Simulation summary

rev-vdW-DF2//r2SCAN+rVV10 predicts that O/Cl-Ge(111) (one Cl atop every surface Ge, 2.4 O per nm²) (1.25 nm² slab cell) (remark: a rebuilt layer, which a real surface needn't reach; r2SCAN+rVV10 missed its lab check on level shifts) has a vacuum-level shift ΔE_vac from the unmodified surface, with the slab-interior potential as reference of -0.06 eV.